First-principles data

PBE0-D3(BJ)//ωB97X-D3(BJ) run on gas-phase electron-impact dissociative ionization C2F3I + e⁻ → CF2⁺ + CFI + 2e⁻, parent molecule: trifluoroiodoethylene finished: 0 K thermochemical limit for the reaction = 15.14 eV
PBE0-D3(BJ)//ωB97X-D3(BJ) run on gas-phase ion-pair formation e⁻ + AlMe2(OtBu) → AlMe(OtBu)⁺ + CH3⁻ + e⁻ (remark: not checked against measurements) finished: 0 K thermochemical limit for the reaction = 9.71 eV
B2GP-PLYP-D3(BJ)//ωB97X-D3(BJ) run on the gas-phase ion-pair formation e⁻ + MoOCl(NEt2) → MoOCl⁻ + NEt2⁺ (rearranged) + e⁻ (remark: not checked against measurements; a ground state's spin is unsure) finished: 0 K thermochemical limit for the reaction = 7.15 eV
PBE0-D3(BJ)//ωB97X-D3(BJ) run on the gas-phase dissociative ionization e⁻ + SeOF2 → SeF2⁺ + O + 2 e⁻ (remark: not checked against measurements) finished: 0 K thermochemical limit for the reaction = 14.24 eV
B2GP-PLYP-D3(BJ)//ωB97X-D3(BJ) run on gas-phase dissociative ionization e⁻ + Mo(EtCp)2H → Mo(EtCp)H + EtCp⁺ + 2 e⁻ (remark: not checked against measurements; a ground state's spin is unsure) finished: 0 K thermochemical limit for the reaction = 13.09 eV
PBE0-D3(BJ)//ωB97X-D3(BJ) run on gas-phase electron-impact dissociative ionization TiOCl2 + e⁻ → O⁺ + TiCl2 + 2e⁻ (remark: not checked against measurements) finished: 0 K thermochemical limit for the reaction = 20.14 eV
r²SCAN-D4//ωB97X-D3(BJ) run on gas-phase electron-impact dissociative ionization MoH2Cl2 + e⁻ → Cl⁺ + MoH2Cl + 2e⁻ (remark: not checked against measurements) finished: 0 K thermochemical limit for the reaction = 17.13 eV
B2GP-PLYP-D3(BJ)//ωB97X-D3(BJ) run on the gas-phase dissociative ionization e⁻ + ScCl3(C2H4) → ScCl2(C2H4) + Cl⁺ + 2 e⁻ (remark: not checked against measurements) finished: 0 K thermochemical limit for the reaction = 17.51 eV
PBE0-D3(BJ)//ωB97X-D3(BJ) run on the gas-phase dissociative electron attachment e⁻ + CF2BrI → CF2Br + I⁻ (remark: not checked against measurements) finished: 0 K thermochemical limit for the reaction = -0.98 eV
PBE0-D3(BJ)//ωB97X-D3(BJ) run on gas-phase dissociative electron attachment e⁻ + ZnMe(StBu) → ZnMe + StBu⁻ (remark: not checked against measurements) finished: 0 K thermochemical limit for the reaction = 1.48 eV
ωB97M-V//ωB97X-D3(BJ) run on RuCl2(CO)⁻ + CO channel of dissociative attachment to RuCl2(CO)2 in the gas phase (remark: not checked against measurements) finished: 0 K thermochemical limit for the reaction = -1.76 eV
CCSD(T)//ωB97X-D3(BJ) run on the gas-phase dissociative ionization e⁻ + AlBr2I → AlBr2⁺ + I + 2 e⁻ (remark: not checked against measurements) finished: 0 K thermochemical limit for the reaction = 10.92 eV